Calculated properties

crystal & system & theory & remark & result \\
\hline
unpassivated a-Al$_{2}$O$_{3}$ & one impact of a neutral 25 eV Ar atom, projectile launched perpendicular to the surface, aimed to miss oxygen 1.5 Å deep by 0.83 Å and aluminum 1.9 Å deep by 1.21 Å, 0 K substrate, depths taken from the highest host atom, negative above it & r2SCAN molecular dynamics & one trajectory, not a mean; a learned potential made the glass & kinetic energy of the projectile at t = 1.2 fs 25.02 eV; kinetic energy of the projectile at t = 7.1 fs 24.79 eV; kinetic energy of the projectile at t = 13.1 fs 22.87 eV; kinetic energy of the projectile at t = 19.7 fs 14.91 eV; kinetic energy of the projectile at t = 21.2 fs 12.68 eV; kinetic energy of the projectile at t = 30.4 fs 4.73 eV \\
(100)-oriented Si slab with a 2×1 reconstruction and every dimer atom singly terminated by Br & one impact of a neutral 25 eV Br atom, 0° incidence (along the normal), aimed 0.1 Å from the top Si atom, passing an Br 2.1 Å above the top at 0.77 Å and an Si at the top at 0.10 Å, slab temperature 0 K, depths from the uppermost host atom, positive into the slab & r2SCAN molecular dynamics & one trajectory, not a mean & kinetic energy of the projectile at t = 47.8 fs 6.83 eV; kinetic energy of the projectile at t = 63.9 fs 5.87 eV; kinetic energy of the projectile at t = 160.2 fs 1.19 eV; kinetic energy of the projectile at t = 285.5 fs 0.68 eV; kinetic energy of the projectile at t = 369.5 fs 0.87 eV; kinetic energy of the projectile at t = 495.2 fs 0.37 eV \\